Calculated properties

compound & symmetry & system & theory & remark & result \\
\hline
LiFe3C & Pm-3m & - & vdW-DF-C09 & - & DOS within ~0.4 eV of E_F 0.843 states/eV per atom; DOS spin polarization near E_F -60.31 %; largest atomic spin magnetic moment 1.696 Bohr magnetons \\
Ca2CuN2 & I4/mmm & neutral Cu-on-Ca antisite, 25-atom cell & DFT (LDA) & - & DOS within ~0.4 eV of E_F 0.515 states/eV per atom \\
Cu12Al3Ge & Im-3m & - & WC & - & DOS within ~0.4 eV of E_F 0.291 states/eV per atom \\
Sr2AuAg3Al4 & C222 & Si replacing Al (site 2 of 3), 1 in 12 & HISS & - & DOS within ~0.4 eV of E_F 0.358 states/eV per atom \\
Nb4GeC2Sb & P-6m2 & - & mBEEF & - & DOS within ~0.4 eV of E_F 0.445 states/eV per atom \\
AgCu3Zn4 & P4/mmm & neutral Zn vacancy, 32-atom cell & DFT (LDA) & - & DOS within ~0.4 eV of E_F 0.260 states/eV per atom \\
Hf4SSe6Te & P3m1 & neutral Se vacancy (site 1 of 6), 36-atom cell & r2SCAN+D3(BJ) & - & DOS within ~0.4 eV of E_F 0.296 states/eV per atom \\
Cr3Ga4 & C2/m & Sb replacing Cr (next to 5 Cr and 7 Ga), 1 in 18 & DFT-r2SCAN & doubtful: the cells may be in different spin or electronic states, so their differences needn't come from the stated change & DOS within ~0.4 eV of E_F 0.524 states/eV per atom \\
Sc9Al3O2 & P-3m1 & Zn substituting for Al (site 1 of 2), 1 in 6 & HISS & - & DOS within ~0.4 eV of E_F 0.720 states/eV per atom \\
TiNb2Sb & P42/mmc & neutral Ti-on-Nb antisite, 32-atom cell & DFT-HSE06 & - & DOS within ~0.4 eV of E_F 0.843 states/eV per atom \\
Th5Pb3 & P6_3/mcm & Zr replacing Th (8-fold site), 1 in 20 & BEEF-vdW & - & DOS within ~0.4 eV of E_F 1.061 states/eV per atom \\
CaMnIrO4 & P2/m & - & AM05 & - & DOS within ~0.4 eV of E_F 0.290 states/eV per atom; DOS spin polarization near E_F 81.22 %; largest atomic spin magnetic moment 3.607 Bohr magnetons \\